crystal, case, theory, remark, result
OH-terminated amorphous HfO2 (6.7 OH nm⁻²), "reaction MoO2Cl2 → MoO2Cl* + Cl* at a full inhibitor layer of aniline (bound by aniline + OH* → C6H6N* + H2O; 4.2 per nm²), cell footprint 1.19 nm²", r2SCAN+rVV10, not checked against measurements; in the adsorbed product the ligand only bridges to the surface; one patch of a glass that a learned potential made, energy change of reaction from isolated reactants to adsorbed products 0.20 eV
mono-H-terminated Si(100)-(2×1) (one H bonded to each dimer atom), "etch step F2(g) → F (on a further Si) + F (on a further Si), with the surface's Si-Si parted (the first reaction of F2 near the Si-Si dimer bond of (*O)2(*SiH)SiH; O inserted in two of its back bonds), simulation cell with a 1.18 nm² cross-section parallel to the surface", ωB97M-V//r2SCAN+rVV10, not checked against measurements, ΔE_rxn (separated reactants → product) -7.12 eV
splitting of an adsorbed CCHCHC molecule into 2 CHC adspecies on Ru(10-11), -, RPBE//rev-vdW-DF2, not checked against measurements, Δ_rE for separately adsorbed species 0.21 eV
SiOH* dissociation to OH* + Si* at the (321) surface of molybdenum, -, r2SCAN+rVV10//rev-vdW-DF2, not checked against measurements, Δ_rE for separately adsorbed species -1.04 eV
clean GaAs(110) surface, "reaction In (adatom) + Ga (top layer) → In (top layer) + Ga (adatom) (an adatom's exchange into the top layer), cell cross-section 1.35 nm² parallel to the surface", HSE06-D3(BJ)//r2SCAN+rVV10, not checked against measurements, E_rxn 0.48 eV
CH2NH2* fragmentation step giving CH2* + NH2* on a TiN(100) slab with an N/Ti mixed termination, -, RPBE//rev-vdW-DF2, not checked against measurements, Δ_rE for separately adsorbed species 0.76 eV
elementary step *MoOBr3 → *MoBr3 + *O on tetragonal-phase MoSi2(110) with mixed Mo/Si termination, -, r2SCAN+rVV10//rev-vdW-DF2, this method puts whole depositions too far uphill, Δ_rE for separately adsorbed species 0.29 eV
BCl2* dissociation to BCl* + Cl* at the (211) surface of rhodium, -, r2SCAN+rVV10//rev-vdW-DF2, not checked against measurements; the slab's lower magnetic state isn't used, Δ_rE for separately adsorbed species -1.35 eV
CH3C(CH)OH* dissociation to CH3C(CH)O* + H* at the (211) surface of iridium, -, optB88-vdW//rev-vdW-DF2, not checked against measurements, Δ_rE for separately adsorbed species -0.60 eV
"a-SiBCN (8 at.% H, Si28B24N54C8H10 supercell)", "reaction Si-N + H2O → Si-OH + H-N of one molecule with one Si-N bond, local environment of one bond selected as typical: 1.72 Å long, 3 N and 1 C on the attacked Si, 1 B and 2 Si on the outgoing N, whose other bonds lie at 108° and 117° to it", rev-vdW-DF2 on r2SCAN+rVV10 geometries, the same calculation in r2SCAN+rVV10 missed its lab check on reaction energies; the glass is a bond-switching model; other bonds change too; this glass's gap and easiest reactions may be those of defects; the attacked bond doesn't fully break, "net reaction energy E_rxn (reference: molecule in vacuum and empty glass matrix, negative values favorable) 0.63 eV"
amorphous Si3N4 with surface densities of 4.3 NH2 and 4.3 NH per nm², "reaction [C5H7O2]* + MoCp2H2 → H* + [C5H7O2]MoH(C5H5)2 (MoCp2H2 = bis(cyclopentadienyl)dihydridomolybdenum) at a full inhibitor layer of acetylacetone (enol) (bound by Hacac + NH2* → C5H7O2* + NH3; 3.4 per nm²), less one molecule per cell,, cell footprint 1.16 nm²", optB88-vdW//r2SCAN+rVV10, not checked against measurements; its edge-sharing tetrahedra may be unusually reactive; one patch of a glass that a learned potential made; the slab has a lower form, energy change of reaction from isolated reactants to adsorbed products -0.20 eV
otherwise H-saturated 4H-SiC(0001), "reaction SiHCl(g) → SiHCl* (addition to dangling bonds; the Si atom bridges the two sites) at two neighbouring top atoms (bare Si and bare Si), cell cross-section 0.98 nm² parallel to the surface", ωB97M-V//r2SCAN+rVV10, not checked against measurements; its electronic state is in doubt, "reaction energy ΔE, separated reactants → product -3.91 eV"